Computed values

Formula	Case	Method	Remark	Isotropic ⁵³Cr hyperfine coupling constant [MHz]	Anisotropic hyperfine constant b of ⁵³Cr (A∥ = a + 2b) [MHz]
diamond-cubic Ge	chromium interstitial defect (Crᵢ), at the measured lattice, charge +1, spin 5/2, about Td symmetry, nucleus: Cr with 10 Ge at 2.57 to 2.86 Å, part of the defect and with the most spin	HSE06	transition-metal guests' couplings missed their lab check; the orbital term is left out, and may be large	19.3	0.00